Calculated properties

1. CO2 (space group P42/mnm), started as P41212: HSE06+D3 (remark: doubtful: two programs disagree under rVV10) lattice parameter along the a axis 4.343 Å
2. AlCaGaPd5 (space group Cmcm, No. 63): DFT-r2SCAN ΔH_f -0.75 eV atom⁻¹
3. CdHg2Zn2S5 (space group R3m): DFT-PBEsol ΔH_f -0.48 eV atom⁻¹
4. Co6MnTi (space group P4/mmm, No. 123): BEEF-vdW (remark: doubtful) volume 11.6 Å³/atom
5. ordered Mg0.5Cd0.5Se (space group C2/m, No. 12): DFT-r2SCAN volume 21.8 Å³/atom
6. HfTa3V4 (space group Cmmm, No. 65): MACE-MPA-0 (machine-learned potential) volume 16.3 Å³/atom
7. C7Nb3Si4 (space group R3m, No. 160): DFT-r2SCAN N(E) within ~0.4 eV of E_F 0.337 states/eV per atom
8. CdSe3Zn2 (space group Cmc2_1, No. 36): DFT-HSE06 volumetric mass density 5.324 g cm⁻³, average nearest-neighbour interatomic distance 2.501 Å, lattice parameter along the a axis 12.39 Å, b lattice parameter 7.159 Å, lattice parameter c 6.751 Å, ⟨d⟩ from the Se site to its 4 NNs 2.534 Å